Computed values

At the r2SCAN+SOC level, AuCu2(110) surface in I4/mmm (thickness t = 8.6 Å) shows an electron work function of 4.95 eV.
At the DFT-PBEsol level, a Ca dopant on a Nd site in NdNi2P2 in I4/mmm (1 out of 5) shows a cell parameter a of 3.863 angstrom, a cell parameter along the c axis of 9.426 angstrom, an average of the 16 shortest interatomic distances from the doping site of 3.006 angstrom and an atomic volume change ΔΩ/Ω0 of -0.380 %.
According to DFT (LDA), YScPd2Ga2(11-20) surface in P-3m1 (thickness t = 8.8 Å) has a calculated bandgap energy of 0.00 eV.
At the r2SCAN+rVV10 level, MgPt2Ni(100) surface in I4/mmm (thickness t = 7.8 Å) (remark: doubtful) shows a spin polarization near the Fermi level of -42.95 %.